Simulation summary

Compound & Space group & Functional & E$_{f}$ [eV per atom] & experimental value \\
\hline
orthorhombic Fe$_{3}$Al$_{2}$Si$_{4}$ & Cmcm & revTPSS & -0.49 & - \\
orthorhombic LaRh & Cmcm & LAK & -0.73 & formation enthalpy -113 kJ/mol (298 K, high temperature calorimetry) \\
rhombohedral Na$_{3}$Li(SO$_{4}$)$_{2}$·6H$_{2}$O & R3c & PBEsol & -1.46 & - \\
columbite-(Mn) (MnNb$_{2}$O$_{6}$) & - & PBE & -2.42 & - \\
alpha-TeO2 & P41212 & vdW-DF3-opt2 & -1.15 & formation enthalpy -77.3 kcal/mol (298 K) \\
Be3Al2Si6O18 & P6/mcc & HSE06+D3 & -2.98 & formation enthalpy -9007 kJ/mol, or -3.2188 eV/atom (beryl, 298 K) \\
RbTiO(AsO4) & Pna21 & r2SCAN0 & -2.39 & - \\
hexagonal Pd$_{2}$Si & P$\bar{6}$2m & AM05 & -0.79 & formation enthalpy -240 kJ/mol (298 K) \\
orthorhombic CsCdAuS$_{2}$ & Cmme & rev-vdW-DF2 & -0.78 & - \\
chalcopyrite CuInSe2 & I-42d & rev-vdW-DF2 & -0.41 & formation enthalpy -200 kJ/mol \\
wurtzite ZnS & - & r2SCAN0 & -1.09 & ZnS (β, F-43m): formation enthalpy -203 kJ/mol, or -1.05 eV/atom \\
ilmenite (FeTiO$_{3}$) & - & MS2 & -2.38 & formation enthalpy -1231.9 kJ/mol (ilmenite, 298 K, internally consistent dataset, optimised value) \\